First-principles data

a single Ta adatom on W(110) under 1.5% of biaxial compression by r2SCAN+rVV10 => shortest interatomic distance to W at the top of the lowest hopping barrier 2.47 Å, saddle-point height over the outermost atom of the clean surface, lowest-energy hopping path 1.98 Å, Bader charge at the saddle point for the most favorable hop 0.35 e, abs(μ_spin) on the adatom (Hirshfeld, easiest-hop saddle) 0.00 μB